Simulation summary

compound; symmetry; system; functional; lattice constant a [Å]; lattice constant b [Å]; lattice constant c [Å]; density [g/cm³]; mean distance to the nearest neighbour [Å]; shortest distance from P to its first shell of neighbours [Å]
orthorhombic ZrMoP₂; Imm2; uniaxial strain ∥ [001]: +0.5%; PBEsol; 3.243; 3.399; 11.60; 6.468; 2.493; 2.433